The band of the in-plane vibration of H bonded to three Mo (the lower in wavenumber of 2 such; 2 modes per cell) at the reacting site after the step H2 → H* + H* (H2 dissociates at a bond to H) on (2×1)-O on Mo(110), 0.5 ML, threefold hollow adsorption (1.1 nm² cell) was studied in rev-vdW-DF2 (remark: not checked against measurements; the product may have lower forms), where its out-of-plane IR intensity per cell equals 0.3 km/mol.
An O atom (bonded to 4 Zn; 3.61 Å from the defect) at interstitial H (charge -1; as H on metal; nearest metals Zn at 1.7 Å, In at 1.9 Å, Zn at 2.2 Å, Zn at 3.3 Å and Zn at 3.3 Å) in amorphous In-Ga-Zn-O (In:Ga:Zn = 5:1:6) was studied in r2SCAN meta-GGA (remark: not checked against measurements; a learned potential made the glass; usually not the lowest form at this charge; without the cell's charged background, about 0.2 eV higher per unit of positive charge; with the core hole its sign may differ), where its initial-state O 1s core-level shift (CLS) from the mean O binding energy in the defect-free film equals 0.14 eV and its initial-state oxygen 1s core-electron binding energy minus that of the same atom without the defect equals 0.05 eV.
vapor-phase SiCl2 insertion into a bond of NiCl2 producing Ni(SiCl3)Cl was studied in ωB97X-D3(BJ) (remark: an atom bridges the metal and another atom in the product), where its change in entropy from reactants to products at 298 K and 1 bar equals -166.2 J/(mol K) and its zero-point energy difference (products minus reactants) equals 7.2 kJ/mol.
anatase TiO2:Sc,P (1 Sc and 1 P at Ti sites, 16-formula-unit cell) (lowest arrangement found, stress-free, space group P1) was studied in r2SCAN+rVV10 (remark: not checked against measurements), where its effective coordination number of Sc equals 4.8, its maximum displacement of scandium atoms from their ideal sites equals 0.20 Å, its avg. bond distance for P equals 1.555 Å, its minimum P bond distance d_min equals 1.536 Å, its effective coordination number of P equals 4 and its maximum displacement of phosphorus atoms from their ideal sites equals 0.47 Å.
Within HSE06 hybrid DFT, interstitial oxygen near the interface between amorphous HfO2 and the underlying amorphous InGaZnO4 (6.9 Å into the amorphous InGaZnO4 from interface 2, bonded to 1 In + 1 O + 1 Zn at charge 0, bonded to 1 Ga + 3 Zn at charge -2) (remark: one site in one model; shallow levels aren't counted; includes a wider rearrangement of the stack; the defect moves or rebonds away from this site; its depth differs with its charge) is found to have a stable charge state q at EF = EV (amorphous InGaZnO4) of 0.00 e and a defect charge state with the Fermi level at the conduction band edge of amorphous InGaZnO4 of -2 e.
An O atom (bonded to 3 In; 3.69 Å from the defect) at interstitial H (charge +1; as a hydroxyl; nearest metals Zn at 2.5 Å, In at 2.7 Å, Zn at 3.0 Å, Zn at 3.1 Å and Ga at 3.4 Å) in amorphous InGaZnO4 of low density (5.24 g/cm³) was studied in HSE06 on r2SCAN geometries (remark: such values missed their lab check; a learned potential made the glass; includes a lasting rearrangement of the glass), where its nuclear quadrupole coupling constant C_Q of ¹⁷O equals 6.41 MHz.
Zn_Si in Ni3Si (No. 221) (rich limits set by the pure elements or spontaneous vacancies, ignoring other compounds) was studied in RPBE on r2SCAN geometries (remark: not checked against measurements), where its solution energy of Zn under Ni-rich conditions, relative to bulk Zn equals -0.45 eV and its solution energy of Zn under Si-rich conditions, relative to bulk Zn equals 1.25 eV.
Within ωB97X-D3(BJ), the oxidative addition reaction RhCl3 + H2O → RhH(OH)Cl3 in the gas phase is found to have a length of the oxygen–hydrogen bond that reacts in the second reactant of 0.96 Å, a Mayer bond order (MBO) of the reactive O–H bond in the second reactant of 1.00 and a charge on the oxygen centre in the second reactant by Hirshfeld partitioning of -0.33 e.
The etch step (*N)SiF3 + PF3(g) → *N(PF2) + SiF4(g) (PF3 breaking the last Si-N back bond; once the site has reacted with 2 HF) on β-Si3N4(0001) with NH2 and NH coverages of 6.0 and 6.0 nm⁻² (1.50 nm² cell) was studied in transition-state theory on r2SCAN+rVV10 (remark: this method missed its lab check on barriers), where its decadic logarithm of the barrier-crossing frequency per vacant site in s⁻¹ from the gas at 1 Torr and 25 °C equals -26.3, its decadic logarithm of the barrier-crossing frequency per vacant site in s⁻¹ from the gas at 1 Torr and 250 °C equals -14.8, its decadic logarithm of the barrier-crossing frequency per vacant site in s⁻¹ from the gas at 1 Torr and 600 °C equals -8.5, its log10(k/s⁻¹) for barrier crossing from the adsorbed state at 25 °C equals -20.9, its log10(k/s⁻¹) for barrier crossing from the adsorbed state at 250 °C equals -7.2 and its log10(k/s⁻¹) for barrier crossing from the adsorbed state at 600 °C equals 0.1.
Within r2SCAN meta-GGA, As on Ga's site next to Ga on As's site in zinc-blende GaAs (F-43m) (charge 0, atom: Ga with 3 Ga at 2.38 to 2.39 Å and 1 As at 2.49 Å, part of the defect) is found to have a ground-state q_Bader(Ga) of 0.08 e and a Bader charge difference Δq of Ga (defective minus pristine crystal) of -0.59 e.
Pt_i in 4H-SiC (4H polytype, neutral, 1e20 defects/cm³, averaged over directions) was studied in r2SCAN + T-matrix and Boltzmann transport (remark: this method missed its lab check), where its lattice thermal conductivity at 300 K with defect scattering from force-constant changes only (defect mass neglected) equals 153 W/m·K.
S in-diffusion at MnP-type RhSi(011) terminated by Si (axes b < a < c, 1.3 S atoms/nm², from its most stable site on the surface to that up to 2.15 Å deep) was studied in RPBE + harmonic transition-state theory on rescaled rev-vdW-DF2 geometries and vibrations (remark: not checked against measurements; rough, as the saddle is mainly a motion of other atoms; the saddle leads to a state with a displaced host atom), where its base-10 logarithm of the rate constant in s⁻¹ at 200 °C equals -28.5, its base-10 logarithm of the rate constant in s⁻¹ at 300 °C equals -21.3 and its base-10 logarithm of the rate constant in s⁻¹ at 400 °C equals -16.3.
An O atom (of a hydroxyl; neighbours Ga at 1.96 Å (which has 5 O), Ga at 2.28 Å (5 O), In at 2.28 Å (6 O); H at 0.990 Å; 0.99 Å from the defect) at interstitial H (charge +1; as a hydroxyl; nearest metals Ga at 2.4 Å, In at 2.6 Å, Ga at 2.7 Å, In at 2.7 Å and Ga at 2.8 Å) in amorphous In-Ga mixed oxide with a molar In-to-Ga ratio of 2:1 (1 eV broadening, energy scale calibrated to ZnO's measured peak) was studied in LAK with a full core hole on r2SCAN geometries (remark: such values missed their lab check; a learned potential made the glass), where its O K-edge onset energy (σ = 0.25 Mb) equals 534.23 eV, its O K-edge XAS centroid (528–548 eV) equals 539.39 eV, its energy position of peak 1 of 2 in the O K-edge X-ray absorption near-edge structure equals 535.9 eV and its energy of the 2nd of 2 maxima in the oxygen K-edge X-ray absorption spectrum equals 537.4 eV.
Si2Cl6/iPr-dad-covered CoSi2(111) (Si-terminated, 0.7 iPr-dad/nm²) (1.49 nm² cell, iPr-dad: 1,4-diisopropyl-1,4-diazabutadiene) was studied in RPBE//rev-vdW-DF2 (remark: the same calculation in rev-vdW-DF2 missed its lab check on clean surfaces), where its adsorption energy E_ads (negative = bound) equals 0.30 eV.
Within HSE06 hybrid DFT, the (Ca_Al–Zn_Al) defect complex in corundum (Al2O3) (charge -1, spin 1/2, about C1 symmetry, nucleus: O with 4 Al at 1.85 to 1.98 Å, 2.58 Å from the atom with the most spin) is found to have a site-projected net spin of p character (PAW sphere) of 0.023 electrons.
Within ωB97M-V//r2SCAN+rVV10, CF3COOH on clean monoclinic ZrO2(-111) (coverage 0.75 per nm², intact) (remark: not checked against measurements; at best metastable, as a reacted form is lower in r2SCAN+rVV10; a bond of the surface opens) is found to have an adsorption energy (negative if bound) of -2.26 eV.
Within HSE06 hybrid DFT, Pt_Cd in Mg3CdTe4 (No. 215) (an ordered alloy) is found to have a nearest-neighbour Pt–Te distance, charge state -2 of 2.65 Å and a distance of the Pt atom from the lattice site, charge -2 of 1.39 Å.
the reaction Ir(CH2CHCH2)(CO)3* → Ir(CO)3* + CH2CHCH2* on Ir(211) precovered with 5.5 H per nm² (1.82 nm² cell) was studied in r2SCAN+rVV10//rev-vdW-DF2 (remark: the same calculation in rev-vdW-DF2 missed its lab check on clean surfaces' barriers; an adsorbed state may be short-lived; it may split as it lands; the barrier may be far too high, as the path may not begin at the reactant's lowest pose), where its activation energy (Ea) relative to the adsorbed reactant state equals 0.36 eV.
SiBrN(CH3)2* → N(CH3)2* + SiBr* on HfSi(210) (Si-term., b < c < a) was studied in rev-vdW-DF2 (remark: not checked against measurements), where its energy change of the surface reaction, each species adsorbed on its own equals 0.48 eV.
The band of the Si-O stretch of O bonded to Si and three Ti (mixed with the symmetric Ti-O stretch of O bonded to Si and three Ti; one mode per cell) at the reacting site after the step O-H* + SiMe3(NMe2) → O-SiMe3* + HNMe2 on TiN(111) with one monolayer of O continuing the lattice at the next N sites, every third O carrying H (0.9 nm² cell) was studied in r2SCAN+rVV10 (remark: such values missed their lab check in r2SCAN+rVV10; an idealized termination; the product may have lower forms), where its ν̃_harm equals 744 1/cm.
Within PBEsol + non-self-consistent spin-orbit coupling on rescaled r2SCAN geometries, a free-standing 2.45 nm thick (0001) film of Ta2N (No. 164) (15 atomic layers, both faces Ta-terminated and cut 1.26 Å above the next N layer, 300 K, current along [1-100]) (remark: not checked against measurements) is found to have a width-normalised ballistic conductance for a chemical potential shift of -0.2 eV of 19.8 G₀/nm, a width-normalised ballistic conductance for a chemical potential shift of -0.1 eV of 18.2 G₀/nm, a width-normalised ballistic conductance for a chemical potential shift of +0.1 eV of 16.3 G₀/nm and a width-normalised ballistic conductance for a chemical potential shift of +0.2 eV of 16.2 G₀/nm.
Within PBE0-D3(BJ)//ωB97X-D3(BJ), gaseous TaCl4(NiPr2) (name: tetrachloro(diisopropylamido)tantalum) (remark: not checked against measurements; the ion is at best metastable) is found to have an AIE of 8.08 eV.
the polar Pca2₁ phase of Hf0.5Zr0.5O2 with 3.12 cat.% Ca and 3.12 cat.% W (stress-free, one quasi-random Hf15Zr15CaWO64 cell) was studied in r2SCAN+rVV10 (remark: not checked against measurements), where its bulk modulus (Voigt–Reuss–Hill average) equals 206 GPa and its Hill shear modulus, GH equals 110 GPa.
Within r2SCAN+rVV10, a surface As atom (bonded to 2 Ga and In, and to Mo of the adsorbate; 0.4 Å below the adsorbate-free surface's top heavy atom) beside intact adsorbed MoO2Cl2 on clean In0.5Ga0.5As(110) slab (coverage 0.69 per nm²) (remark: the alloy is an ordered stand-in) is found to have a shortest As–Ga bond length of 2.48 Å, a largest bond length d(As–Ga) of 2.51 Å, a d_As-In of 2.65 Å and a d(As–Mo_ads) of 2.72 Å.
The reaction Co(C5H5)(CO)* → Co(C5H5)* + CO* (further dissociation; following CoCp(CO)2 → Co(C5H5)(CO)* + CO*; the grafted Co is bonded to three Al of the surface) on adsorbate-free Al(111) (1.10 nm² cell) was studied in RPBE//r2SCAN+rVV10 (remark: not checked against measurements), where its activation energy equals 0.64 eV and its ΔE‡_rev equals 0.23 eV.
the reaction Ni(CH3N(CH3)CH2C(CH3)O)* → Ni* + CH3N(CH3)CH2C(CH3)O* on Al-terminated Ni2Al3(10-11) was studied in optB88-vdW//rev-vdW-DF2 (remark: this method puts whole depositions too far uphill), where its energy change of the surface reaction, each species adsorbed on its own equals -0.31 eV.
a polar o-phase (Pca21) Hf0.5Zr0.5O2 (001) film with 6 layers of metal ions and vacuum on both sides (polar axis c, Hf and Zr in alternate planes, 1×2 cell, with 2 × (OH⁻ added on the positive face and H⁺ added on the negative face), doped with 2 Nd for Hf and 1 O vacancy per 53 Å² cell, dopants in the outermost cation layer at the polarization's negative face) was studied in r2SCAN+rVV10 (remark: not checked against measurements), where its solution energy of neodymium for host + hexagonal Nd2O3 → Nd-doped host + monoclinic HfO2 equals -0.590 eV per Nd.
Within GGA-PBEsol, Cl migration by the interstitial mechanism in cubic Y2O3 (Ia-3) (path: the lowest for long-range travel, charge +1) (remark: a rival form or path lies close; not checked against measurements) is found to have a migration volume (positive if pressure raises the barrier) of -1.8 Å3, a minimum ∂Em/∂ε_biax over orientations, (001) plane, tensile strain positive of -11 meV/%, a dE_m/dε for in-plane biaxial strain, (001) plane (ε > 0 in tension, max. over orientations) of 47 meV/%, a lower limit over orientations of the slope of hopping barrier versus tensile strain, uniaxial loading along [110] of -29 meV/% and a highest change in migration barrier per unit tensile strain over all orientations, uniaxial stress along [110] of 53 meV/%.
Within r2SCAN with HSE06 band edges, Ba_Al in YAl3N4 (No. 8) (an ordered alloy, on the 2a site with 4 N neighbours at a mean 1.96 Å, in the growth that favours it most, with chemical potentials relative to the elements of -0.48 eV for Ba and -2.23 eV for Al) (remark: the host itself is unstable; the chemical potentials are unsure; not converged with the cell's size; not checked against measurements) is found to have an energy of formation for net charge -1 with the electron chemical potential at the VBM of 3.02 eV and a defect formation energy E^f for a mid-gap Fermi level of 1.17 eV.
Ru(C2H5)Cp(CO)2* → Ru(C2H4)Cp(CO)2* + H* on Ru(10-15) precovered with 8.9 CO per nm² (1.69 nm² cell) was studied in RPBE//rev-vdW-DF2 (remark: it binds differently on the clean surface), where its change in apparent activation energy relative to the clean surface, both measured from the gas phase equals 2.88 eV.
An O atom (bonded to 1 In and 2 Ga; 3.75 Å from the defect) at interstitial H (charge -1; as a hydroxyl; nearest metals Ga at 2.3 Å, Ga at 2.5 Å, Ga at 2.5 Å, Ga at 2.9 Å and In at 3.3 Å) in amorphous In-Ga-Zn-O (In:Ga:Zn = 1:4:1) was studied in LAK on r2SCAN geometries (remark: such values missed their lab check; a learned potential made the glass; metals trap two of the electrons, and in HSE06 such forms are almost never as stable as charge +1; includes a lasting rearrangement of the glass), where its nuclear quadrupole coupling constant C_Q of ¹⁷O equals 5.16 MHz.
Within B3LYP-D4/C-PCM, the first transition state in the aqueous cleavage of the Si-N bond of Si(OSiH3)3-NHSiH3 (a cluster model of silicon oxynitride) by HF2⁻ with NH4⁺ (3 further explicit waters, etchant at 1 mol/L, its parts already together, associative path; at this point: Si-F forms and H transfer) is found to have a Si-N bond distance (bond to the leaving group) of 1.703 Å, an unsigned wavenumber of the imaginary mode of 100 1/cm, a r(Si–F, forming) of 2.343 Å and an entering group–reaction centre–leaving group angle of 80 deg.